compound & space group & case & theory & remark & result \\
\hline
h-BN & - & carbon incorporated on the boron sublattice, q = 0, S = 1/2, nearly C_3v, lattice parameters fixed at experimental values & DD-PBE0 on HSE06 geometries & - & spin population summed over all B atoms 0.28 electrons; spin population summed over all C atoms 0.57 electrons; spin population summed over all N atoms 0.16 electrons \\
wurtzite-type GaN(0001) capacitor with N-terminated TiN(111) electrodes at zero bias & - & 8 cation layers, mismatch taken up by straining the rock-salt TiN, abrupt interfaces, no domain walls & self-consistent HSE06 on r2SCAN+rVV10 geometries & not checked against measurements; the electrode is strained by up to 6.6%; an electrode reconstructed; sensitive to the k-mesh; a hybrid is unreliable in the metal & E$_{z}$ in the film (+z along the out-of-plane polarization) -0.3 MV/cm \\
isolated neutral F–Mg diatomic system & - & pair potential normalized to the Coulomb repulsion of the bare nuclei, lowest electronic state obtained & scalar-relativistic r2SCAN & not checked against measurements & Coulomb screening factor for atoms 0.9 Å apart 0.0266; Coulomb screening factor for atoms 1 Å apart 0.0168; Coulomb screening factor for atoms 1.1 Å apart 0.00927; Coulomb screening factor for atoms 1.2 Å apart 0.00398; Coulomb screening factor for atoms 1.3 Å apart 0.000380; Coulomb screening factor for atoms 1.4 Å apart -0.00203 \\
C & Fd$\bar{3}$m & under [210] uniaxial tensile stress & DFT (r2SCAN) & on a k-mesh that may miss the band edges; past the first instability in r2SCAN & calculated energy gap E$_{g}$ at tensile strain ε = 20% 0.47 eV; calculated energy gap E$_{g}$ at tensile strain ε = 22.5% 0.00 eV; calculated energy gap E$_{g}$ at tensile strain ε = 25% 0.00 eV; calculated energy gap E$_{g}$ at tensile strain ε = 27.5% 0.00 eV; calculated energy gap E$_{g}$ at tensile strain ε = 30% 0.00 eV \\
clean Cu(111) & - & ordered monolayer of the alcohol C18H38O (R-OH → RO* + ½ H2, R = octadecyl), Γ = 3.64 molecules nm⁻², 1/cell & rev-vdW-DF2 & not checked against measurements & reaction energy per molecule relative to the uncoated surface and gas-phase molecules (negative = favorable) -1.68 eV; SAM formation energy per area vs the unfunctionalized surface and gas-phase precursor (favorable when negative) -6.1 eV/nm²; WF of the uncoated surface 5.07 eV \\
fcc Ir & - & r²SCAN geometry & PBEsol + Boltzmann transport with a constant relaxation time & the same calculation in r2SCAN missed its lab check on Hall coefficients for a constant mean free path; the mean Hall coefficient's sign depends on the scattering that is assumed & normal Hall coefficient at 295 K (low field, negative for n-type conduction) 0.382 ×10⁻¹⁰ m³/C \\
reactant complex of the gas-phase reaction Si(CH3)3(OCH3) + Si(O)(OSiH3)2 → Si(CH3)3(OSi(OCH3)(OSiH3)2) & - & singlet; second reactant: a molecular model of a silanone, which is an Si=O; surface modeled: silica & PW6B95-D3(BJ)//ωB97X-D3(BJ) & not checked against measurements & enthalpy change from the free reactants at 298 K -140.2 kJ/mol \\
amorphous InGaZnO$_{4}$ & - & O atom (neighbours Ga at 1.84 Å (which has 4 O), Zn at 1.93 Å (4 O), Zn at 2.05 Å (4 O); 2.95 Å from the defect) at an O vacancy (charge 0; the missing O was bonded to 1 Ga and 3 Zn; nearest metals Zn at 1.7 Å, Zn at 1.8 Å, Ga at 1.8 Å, Zn at 2.6 Å and In at 3.4 Å), broadened by 1 eV, energy scale aligned to the experimental peak of ZnO & r2SCAN with a full core hole & such values missed their lab check; a learned potential made the glass & leading-edge position of the O K-edge XAS at σ$_{abs}$ = 0.25 Mb 532.30 eV; E$_{centroid}$ (O K-edge XAS, 528–548 eV) 538.32 eV; O K-edge NEXAFS peak position (1st of 4) 534.5 eV; absorption peak position E$_{peak}$ at the O K edge (peak 2 of 4) 536.4 eV; O K-edge XANES peak position (peak 3 of 4) 538.3 eV; E$_{peak}$ (O K-edge XAS, peak 4 of 4) 543.9 eV \\